V_O + 2H defect complex in low-density amorphous InGaZnO<sub>4</sub> (5.53 g cm⁻³), mean value over the sites by r2SCAN (remark: a learned potential made the glass; not checked against measurements) => min. hopping barrier (single hop), H moving among metals, charge state 0 0.88 eV, min. single-hop barrier (2 metal-bound H → H<sub>2</sub>, charge 0) 1.41 eV, minimum activation barrier for one-step conversion of two M–H bonds to one M–H bond and one O–H bond at charge 0 1.54 eV
H interstitial in 1:4:1 (In:Ga:Zn) amorphous In-Ga-Zn oxide, mean value over the sites by HSE06 (remark: a learned potential made the glass; not checked against measurements) => lowest single-hop barrier for proton transfer to another O, charge +1 0.69 eV
an O vacancy holding two H in amorphous In-Ga oxide (In:Ga = 1:2), mean over sites by HSE06 (remark: a learned potential made the glass; not checked against measurements) => min. hopping barrier (single hop), H moving among metals, charge state 0 0.91 eV
one H atom captured in an O vacancy in a-InGaZnO_x (In:Ga:Zn = 5:1:6), mean value over the sites by HSE06 (relaxed in HSE06) (remark: a learned potential made the glass; not checked against measurements; in r2SCAN it would probably ionise first at some sites) => lowest saddle-point energy relative to the metal-bound H state for a single hop to a hydroxyl, q = +1 1.14 eV, min. hopping barrier (single hop), H moving among metals, charge state +1 1.37 eV
H_i in a-In-Ga-O (In:Ga = 1:5), mean value over the sites by HSE06 (relaxed in HSE06) (remark: a learned potential made the glass; not checked against measurements; a larger cell would probably lower r2SCAN's barrier at some sites) => lowest saddle-point energy relative to the metal-bound H state for a single hop to a hydroxyl, q = -1 1.25 eV
H_i in a-In-Zn-O (In:Zn = 1:1), 2-In environment, 5-site mean by HSE06 (remark: a learned potential made the glass; not checked against measurements; in r2SCAN it would probably ionise first at some sites; a larger cell would probably lower r2SCAN's barrier at some sites) => min. hopping barrier (single hop), H moving among metals, charge state -1 0.73 eV
O vacancy occupied by two H in amorphous In-Zn oxide with In:Zn = 5:1, mean value over the sites by DD-PBE0 (remark: a learned potential made the glass; not checked against measurements) => min. hopping barrier (single hop), H moving among metals, charge state 0 0.71 eV
an O vacancy holding two H in amorphous In-Ga-Zn oxide (In:Ga:Zn = 1:3:6), mean over sites by r2SCAN (remark: a learned potential made the glass; not checked against measurements) => minimum activation barrier for one-step conversion of two M–H bonds to one M–H bond and one O–H bond at charge 0 1.16 eV, min. hopping barrier (single hop), H moving among metals, charge state 0 0.75 eV
H_i in a-In-Zn-O (In:Zn = 1:3), averaged across 3 hydroxyl sites whose O is coordinated to 1 In and 1 Zn by HSE06 (remark: a learned potential made the glass; not checked against measurements) => lowest single-hop barrier for proton transfer to another O, charge +1 0.87 eV
an O vacancy holding two H in amorphous In-Ga-Zn oxide (In:Ga:Zn = 3:1:2), mean over sites by HISS (remark: a learned potential made the glass; not checked against measurements; in r2SCAN it would probably ionise first at some sites; a larger cell would probably lower r2SCAN's barrier at some sites) => minimum activation barrier for one-step conversion of two M–H bonds to one M–H bond and one O–H bond at charge 0 1.35 eV
one H atom captured in an O vacancy in a-InGaZnO_x (In:Ga:Zn = 1:1:2), mean value over the sites by HISS (remark: a learned potential made the glass; not checked against measurements) => lowest saddle-point energy relative to the metal-bound H state for a single hop to a hydroxyl, q = +1 1.44 eV, min. hopping barrier (single hop), H moving among metals, charge state +1 1.90 eV
H interstitial in 2:3:1 (In:Ga:Zn) amorphous In-Ga-Zn oxide, mean value over the sites by HISS (remark: a learned potential made the glass; not checked against measurements) => lowest single-hop barrier for proton transfer to another O, charge +1 0.71 eV
H_i in a-Ga-Zn-O (Ga:Zn = 2:1), 1-Ga environment, 10-site mean by HSE06 (remark: a learned potential made the glass; not checked against measurements; in r2SCAN it would probably ionise first at some sites) => min. hopping barrier (single hop), H moving among metals, charge state -1 0.83 eV
two H sitting in one O vacancy of amorphous In-Ga-Zn oxide having In:Ga:Zn = 1:1:4, mean value over the sites by HSE06 (relaxed in HSE06) (remark: a learned potential made the glass; not checked against measurements) => minimum activation barrier for one-step conversion of two M–H bonds to one M–H bond and one O–H bond at charge 0 1.58 eV, min. hopping barrier (single hop), H moving among metals, charge state 0 0.76 eV
H at an O vacancy site in amorphous Ga Zn oxide with Ga and Zn in the atomic ratio 1:5, 4-Zn environment, 6-site mean by HSE06 (remark: a learned potential made the glass; not checked against measurements) => lowest saddle-point energy relative to the metal-bound H state for a single hop to a hydroxyl, q = +1 1.46 eV
O vacancy filled by one H in amorphous In<sub>2</sub>O<sub>3</sub>, mean value over the sites by HSE06 (relaxed in HSE06) (remark: a learned potential made the glass; not checked against measurements; in r2SCAN it would probably ionise first at most sites) => min. hopping barrier (single hop), H moving among metals, charge state +1 1.76 eV
O vacancy occupied by two H in amorphous In-Zn oxide with In:Zn = 1:2, mean value over the sites by HISS (remark: a learned potential made the glass; not checked against measurements) => min. hopping barrier (single hop), H moving among metals, charge state 0 0.78 eV
H interstitial in 1:3:2 (In:Ga:Zn) amorphous In-Ga-Zn oxide, mean value over the sites by HSE06 (remark: a learned potential made the glass; not checked against measurements; in r2SCAN it would probably ionise first at some sites; a larger cell would probably lower r2SCAN's barrier at some sites) => lowest saddle-point energy relative to the metal-bound H state for a single hop to a hydroxyl, q = -1 1.10 eV
an O vacancy in amorphous In-Ga-Zn oxide (In:Ga:Zn = 1:2:1), mean over 3 sites with 3 Ga around the O site by HSE06 (remark: a learned potential made the glass; not checked against measurements) => lowest vacancy hopping barrier for a single hop in the +2 charge state 0.58 eV
V_O in amorphous In-Ga-Zn-O (In:Ga:Zn = 4:1:1 at. ratio), mean value over the sites by r2SCAN (remark: a learned potential made the glass; not checked against measurements) => lowest vacancy hopping barrier for a single hop in the +2 charge state 0.55 eV
one H atom captured in an O vacancy in a-InGaZnO_x (In:Ga:Zn = 2:1:1), mean over the 4 sites having 3 In and 1 Zn as neighbours by HSE06 (remark: a learned potential made the glass; not checked against measurements) => lowest saddle-point energy relative to the metal-bound H state for a single hop to a hydroxyl, q = +1 1.19 eV
two H sitting in one O vacancy of amorphous In-Ga-Zn oxide having In:Ga:Zn = 2:1:3, mean value over the sites by HSE06 (relaxed in HSE06) (remark: a learned potential made the glass; not checked against measurements; a larger cell would probably lower r2SCAN's barrier at some sites) => minimum activation barrier for one-step conversion of two M–H bonds to one M–H bond and one O–H bond at charge 0 1.11 eV
an O vacancy holding two H in amorphous In-Ga oxide (In:Ga = 3:1), mean over sites by HISS (remark: a learned potential made the glass; not checked against measurements; only 4 of 8 sites gave a value; a larger cell would probably lower r2SCAN's barrier at most sites) => min. single-hop barrier (2 metal-bound H → H<sub>2</sub>, charge 0) 1.49 eV
interstitial H<sub>2</sub> molecule in a-InGaO with In:Ga = 1:1, averaged over sites neighbouring voids by HISS (remark: a learned potential made the glass; not checked against measurements) => lowest single-step barrier for H<sub>2</sub> → M–H + OH (q = 0) 0.57 eV, smallest site-to-site hopping barrier of H<sub>2</sub> (one hop, charge 0) 0.96 eV
interstitial H<sub>2</sub> in an amorphous In–Ga–Zn oxide with atomic ratio In:Ga:Zn = 5:1:3, averaged over sites neighbouring voids by HSE06 (relaxed in HSE06) (remark: a learned potential made the glass; not checked against measurements) => lowest single-step barrier for H<sub>2</sub> → M–H + OH (q = 0) 0.43 eV, smallest site-to-site hopping barrier of H<sub>2</sub> (one hop, charge 0) 1.20 eV
interstitial H<sub>2</sub> in an amorphous In–Ga–Zn oxide with atomic ratio In:Ga:Zn = 2:2:1, averaged over sites neighbouring voids by HSE06 (relaxed in HSE06) (remark: a learned potential made the glass; not checked against measurements) => smallest site-to-site hopping barrier of H<sub>2</sub> (one hop, charge 0) 0.71 eV, lowest single-step barrier for H<sub>2</sub> → M–H + OH (q = 0) 0.70 eV
interstitial H<sub>2</sub> molecule in a-GaZnO with Ga:Zn = 1:1, averaged over sites neighbouring voids by HISS (remark: a learned potential made the glass; not checked against measurements) => lowest single-step barrier for H<sub>2</sub> → M–H + OH (q = 0) 0.75 eV, smallest site-to-site hopping barrier of H<sub>2</sub> (one hop, charge 0) 0.77 eV
an O vacancy holding one H in amorphous In-Ga-Zn oxide (In:Ga:Zn = 10:1:1), mean over 3 sites with 2 In + 1 Ga around the site by HSE06 (remark: a learned potential made the glass; not checked against measurements; in r2SCAN it would probably ionise first at some sites) => lowest saddle-point energy relative to the metal-bound H state for a single hop to a hydroxyl, q = +1 1.07 eV
oxygen vacancy (V_O) in amorphous gallium zinc oxide with Ga:Zn = 5:1, mean value over the sites by DD-PBE0 (remark: a learned potential made the glass; not checked against measurements; only 4 of 32 sites gave a value; in r2SCAN it would probably ionise first at some sites) => lowest single-hop barrier (charge 0, the O about it rearrange, while its electrons stay on the same two metals) 1.29 eV
oxygen vacancy (V_O) in amorphous indium zinc oxide with In:Zn = 1:5, mean value over the sites by DD-PBE0 (remark: a learned potential made the glass; not checked against measurements; only 5 of 24 sites gave a value; in r2SCAN it would probably ionise first at most sites; a larger cell would probably lower r2SCAN's barrier at most sites) => lowest vacancy hopping barrier for a single hop in the 0 charge state 1.32 eV
H_i in a-Ga-Zn-O (Ga:Zn = 1:2), mean value over the sites by HISS (remark: a learned potential made the glass; not checked against measurements) => lowest single-hop barrier for proton transfer to another O, charge +1 0.69 eV
one H atom captured in an O vacancy in a-InGaZnO_x (In:Ga:Zn = 4:2:3), mean over the 3 sites having 3 In and 1 Zn as neighbours by HSE06 (remark: a learned potential made the glass; not checked against measurements; in r2SCAN it would probably ionise first at some sites) => lowest saddle-point energy relative to the metal-bound H state for a single hop to a hydroxyl, q = +1 1.26 eV